Computed values

compound	symmetry	system	functional	remark	result
gaseous propene	-	C atom (bonded to 3 H and C), isolated molecule	r2SCAN on r2SCAN+rVV10 geometries	-	Bader charge of C (ground state) 0.07 e; Bader charge of C (with the core hole, counting its charge) -1.12 e
3-atom Au cluster on the bare TaC(100) surface	-	non-reacted adsorption configuration	DFT-PBEsol	the same calculation in r2SCAN+rVV10 missed its lab check	energy of the heaped or upright form less the flat-lying form 0.30 eV
L12 scandium trialuminide	Pm-3m	-	r2SCAN + Boltzmann transport	this method missed its lab check	phonon-limited resistivity at 295 K 6.12 μΩ cm; phonon-limited resistivity at 373 K 8.16 μΩ cm; phonon-limited resistivity at 673 K 15.8 μΩ cm
Al2O3(0001) (α phase, clean surface)	-	Cl atom (bonded to Ta; Cl-Ta 2.36 Å) of intact adsorbed TaCl5, θ = 0.73 nm⁻²	r2SCAN+rVV10	-	height above the adsorbate-free surface's top heavy atom 2.3 Å
reaction SiI3(a) → SiI2(a) + I(a) on IrSi(011), Si termination, b < a < c axis convention	-	-	r2SCAN+rVV10//rev-vdW-DF2	not checked against measurements	reaction energy (each species adsorbed separately) -0.89 eV
m-Hf0.5Zr0.5O2 (space group P21/c) with substitutional La at 6.25% and Y at 6.25% of cation sites plus charge-compensating vacancies at 3.12% of O sites	-	fully relaxed Hf14Zr14La2Y2O62 supercell, one special quasi-random structure	r2SCAN+rVV10	-	effective coordination number of La 6.4; mean bond length of La 2.400 Å; effective coordination number of Hf 6.5; mean bond length of Hf 2.124 Å; effective coordination number of Zr 6.4; mean bond length of Zr 2.136 Å
baddeleyite (zirconium oxide)	-	Ru(Zr), spin-polarized, total moment 1 μB at charge state -3 and 0 μB at charge state -4, not the lowest-energy structure but a metastable one at charge state -4	DD-r2SCAN + one-dimensional multiphonon theory with HSE06 coupling	one charge is never the lowest (negative U); it has rearranged away from the named sites; the repulsion is overstated; such values missed their lab check badly, and real capture can be far faster	direct multiphonon capture cross-section at 300 K (electron capture at charge -3) 5e-21 cm²
a-Si3N4 surface bearing 4.3 NH2 groups and 4.3 NH groups per nm²	-	reaction N-H* + HfCl4 → N-HfCl3* + HCl at a full inhibitor layer of dichlorodimethylsilane (bound by SiMe2Cl2 + H* → SiC2H6Cl* + HCl; 2.6 per nm²), cell footprint 1.16 nm²	HSE06-D3(BJ)//r2SCAN+rVV10	not checked against measurements; its edge-sharing tetrahedra may be unusually reactive; one patch of a glass that a learned potential made; the slab has a lower form	transition-state energy (relative to the separated reactants) 0.46 eV; activation barrier (from the adsorbed state) 1.21 eV; shift of the transition-state energy by the inhibitor (inhibited less uninhibited surface, each at its best site) 1.95 eV; reaction energy (from the separated reactants to the adsorbed products) -0.41 eV; reaction energy (from the separated reactants to the separated products) -0.05 eV
Al impurity in a Σ3 [1-10](112) symmetric tilt boundary of FCC Rh	-	taking the place of rhodium atoms, 5.65 solute atoms per square nanometre	PBEsol + Landauer transport	the same calculation in r2SCAN missed its lab check on pure metals' clean boundaries; may not be converged	specific resistance added to the clean boundary's 0.199 fΩ m²; specific resistance 0.584 fΩ m²; mean electron reflection probability 57.3 %; Landauer conductance per area 0.9810 ×10¹⁵ S/m²
the aqueous cleavage of the Si-O bond of Si(OH)2F-OSiH3 (a cluster model of SiO2) by two HF	-	3 further explicit waters, etchant at 1 mol/L, its parts already together, associative path	ωB97M-V/SMD//B3LYP-D4	this method missed its lab check; the change with temperature is unreliable	Gibbs energy barrier at 80 °C (largest rise from the reactants or any minimum reached first) 58.4 kJ/mol; log10 of the Eyring rate per bond in s⁻¹ (80 °C, 1 mol/L of preassociated etchant) 4.2
HfNi2Si2	I4/mmm	r2SCAN-relaxed structure	LAK + Boltzmann transport with a constant mean free path	not checked against measurements	transverse orbital magnetoresistance Δρ/ρ (averaged over three axes, with field times mean free path at 100 T nm) 0.78 %; transverse orbital magnetoresistance Δρ/ρ (averaged over three axes, with field times mean free path at 1000 T nm) 25 %; longitudinal orbital magnetoresistance Δρ/ρ (averaged over three axes, with field times mean free path at 100 T nm) 0.38 %; longitudinal orbital magnetoresistance Δρ/ρ (averaged over three axes, with field times mean free path at 1000 T nm) 16 %
O-site vacancy in amorphous quaternary In–Ga–Zn–O, In:Ga:Zn = 1:3:2	-	168-atom supercell, sample 4	HSE06 (relaxed in HSE06) + transition-state theory with r2SCAN prefactors	a learned potential made the glass; not checked against measurements; corrected for the glass's own relaxation	log10 of the defect's diffusivity in cm²/s (at 100 °C, Fermi level at the conduction band minimum, with trapping at charge 0) -25.8; log10 of the defect's diffusivity in cm²/s (at 200 °C, Fermi level at the conduction band minimum, with trapping at charge 0) -20.5; log10 of the defect's diffusivity in cm²/s (at 300 °C, Fermi level at the conduction band minimum, with trapping at charge 0) -17.0; log10 of the defect's diffusivity in cm²/s (at 400 °C, Fermi level at the conduction band minimum, with trapping at charge 0) -14.5
ZrSiO4	I41/amd	vacancy of Zr, charge +1, spin 1/2, about C1 symmetry	DD-PBE0 on HSE06 geometries	the state is in doubt	net spin on all the O atoms 1.01 electrons; net spin on all the Si atoms -0.01 electrons; net spin on all the Zr atoms -0.01 electrons
amorphous multicomponent oxide with In, Ga and Zn cations in a mole ratio of 4:1:1	-	Zn atom (bonded to 5 O; to 4 O without the defect; 2.66 Å from the defect) at interstitial H (charge -1; as a hydroxyl; nearest metals Ga at 2.3 Å, In at 2.4 Å, In at 2.6 Å, Zn at 2.7 Å and In at 2.7 Å)	DFT-r2SCAN	not checked against measurements; a learned potential made the glass; metals trap two of the electrons, and in HSE06 such forms are almost never as stable as charge +1; without the cell's charged background, about 0.2 eV higher per unit of positive charge; with the core hole its sign may differ	initial-state Zn 1s binding-energy shift (relative to its element's mean in the defect-free film) -0.39 eV; initial-state Zn 1s binding-energy shift (relative to the same atom without the defect) -0.29 eV
polar orthorhombic (Pca21) HfO2 with Ni on 3.12% of the cation sites and compensating vacancies on 1.56% of the O sites	-	fully relaxed Hf31NiO63 supercell, one special quasi-random structure	DFT-PBEsol	not checked against measurements	lattice constant a 5.225 Å; lattice constant b 5.014 Å; lattice constant c 5.053 Å
2H-molybdenum(IV) sulfide	-	H(i), 2H polytype, at the measured lattice, charge -1, atom: Mo with 6 S at 2.36 to 2.74 Å, 4.2 Å from the defect	PBEsol ΔSCF on r2SCAN geometries	such values missed their lab check, which had only other elements	core-level Mo 3d binding-energy shift (relative to the perfect crystal) -1.02 eV
gas-phase reaction In(dmae)3 → In(dmae)2 + dmae	-	dmae: 2-dimethylaminoethoxo	a collision-limit estimate on ωB97M-V//PBE0-D3(BJ)	not checked against measurements	log10 of an upper bound on the high-pressure rate constant in s⁻¹ (200 °C) -16.9; log10 of an upper bound on the high-pressure rate constant in s⁻¹ (300 °C) -10.2; log10 of an upper bound on the high-pressure rate constant in s⁻¹ (400 °C) -5.4
H_O defect, a single H in place of O, in a-InGaZnO4	-	total charge -1, r(H–Zn)₁ = 1.61 Å, r(H–Zn)₂ = 2.00 Å, r(H···O) = 2.47 Å to the nearest O	DFT-r2SCAN	a learned potential made the glass; this method's wavenumbers just missed their lab check	highest harmonic wavenumber of H 1614 cm-1; Bader charge of H -0.43 e
layer of adsorbed C5H7O2 on an Ir(211) slab	-	1.09 nm² cell, acac: acetylacetonate	optB88-vdW//rev-vdW-DF2	not checked against measurements; a forced packing, past saturation	mean formation energy per adsorbate (4.6 per nm², against CH4(g), H2O(g) and H2(g)) 4.62 eV
clean tungsten (110) versus OH-terminated amorphous SiO2 (4.1 OH/nm²)	-	initial uptake of (cyclopentadienyl)tris(dimethylamido)hafnium after the inhibitor pyrrole (100 Pa; a full layer wherever it stays), p_precursor = 10 Pa	transition-state theory on r2SCAN+rVV10 (no better than guessing on published processes)	this method missed its lab check on sticking probabilities; first steps on ideal surfaces, not a film's selectivity; one patch of a glass that a learned potential made; the slab has a lower form; this approach missed its lab check on selectivity; uptake on SiO2 is rough; uptake on W(110) is rough	log10 of the uptake rate on W(110) over that on SiO2 (150 °C) -16.6; log10 of the uptake rate on W(110) over that on SiO2 (250 °C) -15.6; log10 of the uptake rate on W(110) over that on SiO2 (350 °C) -14.8
the reaction Cu(CH3N(CH3)CH2CH(CH2)O)* → Cu* + CH3N(CH3)CH2CH(CH2)O* on Al-terminated θ-CuAl2(001)	-	-	harmonic transition-state theory on rev-vdW-DF2	this method missed its lab check on barriers; the surface itself rearranges	log10 of the backward rate constant in s⁻¹ (300 °C, per site at unit coverages) 7.2
Al6Re	Cmcm	(001) top surface, current along [110], single crystal with fully diffuse surfaces	r2SCAN + a Boltzmann size-effect model	not checked against measurements; its bulk resistivity comes from a calculation that missed its lab check	square-wire resistivity at 295 K (5 nm wide) 158 μΩ cm; square-wire resistivity at 295 K (10 nm wide) 110 μΩ cm; square-wire resistivity at 295 K (20 nm wide) 86.4 μΩ cm
the reaction CF3C(O)CC(O)CF(O)O* → CF3C(O)CCO* + OCFO* on Cu(111)	-	-	optB88-vdW//rev-vdW-DF2	not checked against measurements	reaction energy (each species adsorbed separately) -1.33 eV
CO2* dissociation to CO* + O* at the (0001) surface of cobalt	-	-	harmonic transition-state theory on rev-vdW-DF2	this method missed its lab check on barriers	log10 of the forward rate constant in s⁻¹ (200 °C) 9.3; log10 of the forward rate constant in s⁻¹ (300 °C) 9.6; log10 of the forward rate constant in s⁻¹ (400 °C) 9.8; log10 of the backward rate constant in s⁻¹ (300 °C, per site at unit coverages) 0.5; log10 of the reaction probability per collision from the gas (300 °C) -3.0